{"compound": "Ta4Os2NiPdSn4", "space_group": "I-4", "system": "-1.5% biaxial strain in the (001) plane", "method": "DFT (PBEsol)", "volume [Å³ per atom]": 18.8}
{"compound": "FeMnO₃", "space_group": "P2₁/m", "method": "r2SCAN meta-GGA", "remark": "doubtful: it includes the strain energy of another functional's geometry", "formation energy [eV per atom]": -1.73}
{"compound": "NbRuFeIn", "space_group": "F-43m", "system": "-1.5% biaxial strain in the (001) plane", "method": "BEEF-vdW", "density of states within about 0.2 eV of the Fermi level [states/eV per atom]": 0.248, "mean Fermi velocity [10⁵ m/s]": 1.932, "energy relative to the unstrained cell [meV/atom]": 7.430, "mean in-plane stress, positive in tension [GPa]": -4.842}
{"compound": "Sr₂Sn₂SeS₃", "space_group": "I4/mmm", "method": "r2SCAN meta-GGA", "formation energy [eV per atom]": -1.42}